Simulation summary

DFT-r2SCAN gives a (001) thin film of CaGe (about 8 Å thick, with Sc for the outermost Ca) a theoretical VBM–CBM gap of 0.0 eV.